First-principles data

Task: estimate the HSE06 on r2SCAN geometries result for an In atom (neighbours O at 2.03, 2.12, 2.17 and 2.32 Å; nearest metal Zn at 2.96 Å; 1.89 Å from the defect) with the most spin in its sphere at an O vacancy (charge +1; the missing O was bonded to 1 In and 3 Zn; nearest metals In at 1.9 Å, Zn at 2.3 Å, Zn at 2.3 Å, Zn at 2.5 Å and Ga at 3.8 Å) in amorphous InGaZnO4 of low density (5.24 g/cm³) (remark: not checked against measurements; a learned potential made the glass; this method's Ga and In couplings were 30 to 70% too small in two measured radicals; the isotropic part lacks core polarization; this form is never the stable one in HSE06).
Answer: ¹¹⁵In isotropic hyperfine coupling constant 3405 MHz, ¹¹⁵In hyperfine coupling tensor principal component (smallest in magnitude) 3325 MHz, ¹¹⁵In HFCC (intermediate-magnitude principal component) 3331 MHz and largest-magnitude principal value of the ¹¹⁵In hyperfine tensor 3559 MHz